a-Ga2O3, Ga atom (bonded to 4 O; to 5 O without the defect; 2.22 Å from the defect) at an O vacancy holding one H (charge +1; as H on metal; the missing O was bonded to 3 Ga; nearest metals Ga at 1.9 Å, Ga at 2.2 Å, Ga at 2.2 Å, Ga at 3.2 Å and Ga at 3.4 Å) by HSE06 on r2SCAN geometries (remark: such values missed their lab check; a learned potential made the glass) -> C_Q(⁷¹Ga) 53.6 MHz
bare monoclinic HfO2(001), ordered monolayer of the carboxylic acid C7H5F9O2 (R-COOH → RCOO* + H*, R = 1H,1H,2H,2H-perfluorohexyl, H* on a surface anion), 2.53 molecules per nm², 2 per cell by optB88-vdW on rev-vdW-DF2 geometries (remark: this kind of calculation missed its lab check; such changes were mostly too negative; the surface may rebuild to a lower form; includes a rearrangement of the surface) -> coating-induced work function change Δφ from the vacuum level shift under flat-band conditions -1.31 eV
TiSi2O6 (amorphous), one HCl molecule, at one cell's bottleneck, in a ring of 3 Ti, 4 Si and 7 O atoms, centred 2.14 Å from the nearest atom of the undisturbed glass, closest contact H to O 1.67 Å by transition-state theory on r2SCAN+rVV10 (remark: not checked against measurements; a learned potential made the glass; for the intact gas, which may also react with the glass; uncertain by an order of magnitude or more; a real film may be far more permeable) -> decimal logarithm of the permeability P (mol m⁻¹ s⁻¹ Pa⁻¹) of that simulation cell in the dilute-gas limit at 200 °C -27.2, decimal logarithm of the permeability P (mol m⁻¹ s⁻¹ Pa⁻¹) of that simulation cell in the dilute-gas limit at 400 °C -23.8, decimal logarithm of the permeability P (mol m⁻¹ s⁻¹ Pa⁻¹) of that simulation cell in the dilute-gas limit at 900 °C -20.2
CoH(PF3)4* fragmentation step giving CoH(PF3)3* + PF3* on a CoSi2(110) slab with an Co/Si mixed termination by harmonic transition-state theory on RPBE//rev-vdW-DF2 -> log10 of the backward rate constant in site⁻¹ s⁻¹ at 300 °C and unit coverages -12.5, log₁₀ of the surface reaction probability per collision from the gas phase at 300 °C -21.3
amorphous Ga-Zn oxide (Ga:Zn = 5:1), O atom (bonded to 3 Ga at 1.82 to 1.93 Å) (the higher in coupling of 2 such), defect-free, quenched sample 3 by LAK on r2SCAN geometries (remark: such values missed their lab check; a learned potential made the glass) -> nuclear quadrupole coupling constant C_Q of ¹⁷O 5.30 MHz
GeH4 adsorbed on fluorinated bixbyite In2O3(111) with 3.4 bridging F per nm², coverage 0.56 per nm², reacted: split into GeH3 (on O) and H (on O), 1 Ge-H bond opened by RPBE-D3//r2SCAN+rVV10 (remark: not checked against measurements; electrons probably enter the slab's conduction band, so it's sensitive to the cell and method; other products may be lower) -> adsorption energy of the reacted state relative to the gas-phase molecule (negative if exothermic) -0.86 eV
Zn interstitial at the a-SiO2/a-InGaZnO4 interface, structural model 2, 3.9 Å into the amorphous SiO2 from interface 2, bonded to 3 O at charge +2, unbonded at charge 0, Fermi level at the VBM of amorphous InGaZnO4, against hcp Zn by hybrid DFT (HSE06) (remark: one site in one model; a hybrid's energy for a metal is a doubtful reference; not checked against measurements) -> formation energy (q = +1) -1.79 eV, formation energy (q = 0) 1.65 eV
gas-phase conversion of SiHCl3 to SiHCl2SCH3 via protonolysis by CH3SH with release of HCl by CCSD(T)//ωB97X-D3(BJ) -> enthalpy change of the reaction at 298 K 27.9 kJ/mol
bare Ta(110), N atom (bonded to 2 C and Hf, and to Ta of the surface; one of 2 alike) of intact adsorbed HfCp(NMe2)3, coverage 0.81 per nm² by PBEsol ΔSCF on r2SCAN+rVV10 geometries (remark: its lab check passed, but had no case like this; partly dissociated, with a bond stretched by over 18%) -> BE(N 1s) relative to the Fermi edge with single-line experimental calibration 398.88 eV
amorphous mixed oxide of indium, gallium and zinc in the atomic proportions 4:2:3, Zn atom (bonded to 4 O; 3.96 Å from the defect) at an O vacancy with one H 2.7 Å away (charge -1; as H on metal; the missing O was bonded to 1 In, 1 Ga and 1 Zn; the metals nearest to the vacant site are Zn at 1.8 Å, In at 1.8 Å, In at 2.8 Å, In at 2.9 Å and Ga at 3.1 Å) by DFT (r2SCAN) (remark: such values missed their lab check; a learned potential made the glass; metals trap two of the electrons, and in HSE06 such forms are almost never as stable as charge +1) -> C_Q(⁶⁷Zn) 15.8 MHz, electric-field-gradient (EFG) asymmetry η 0.28
Cr-doped 180° (010) domain wall (Cr on the Hf site) in the polar orthorhombic Pca2_1 phase of Hf0.5Zr0.5O2, for a defect in the -1 charge state at (0, 0, 0) of the nonpolar parent cell, one per 53 Å² of Pbca-like wall, tetragonal distortion inverted, polar layers in registry, cation layers alternating along c by r2SCAN+rVV10 -> minimum Cr bond length at the lowest-energy domain-wall site 1.93 angstrom, AIM charge of Cr (Bader partitioning) at its optimal site at the domain wall 1.88 e, magnetic moment of Cr (at its best place at the wall) 2.75 μB, shortest bond length of Cr in the energetically favored domain 1.93 angstrom, net Bader charge of Cr in the lower-energy domain 1.88 e, magnetic moment of Cr (in its preferred domain) 2.74 μB
w-AlN, Hf–vacancy defect pair (Hf_Al–V_Al), charge +1, spin 3/2, about Cs symmetry, nucleus: Al with 4 N at 1.87 to 1.88 Å, 1.88 Å from the atom with the most spin, mean of 2 alike by r2SCAN on HSE06 geometries (remark: the ground state is unsure; the isotropic part lacks core polarization) -> ²⁷Al isotropic hyperfine coupling constant -9.98 MHz, ²⁷Al anisotropic hyperfine constant b (A∥ = a + 2b) 0.28 MHz